DFT results

At the r²SCAN level, nitrogen vacancies in wurtzite InN (charge +3) (remark: a lower structure may have been missed; this charge state may not be the stable one) shows a distance from the vacancy site to its 3 nearest In neighbors of 2.55 Å and a vacancy–In distance (4th nearest In atom) of 2.66 Å.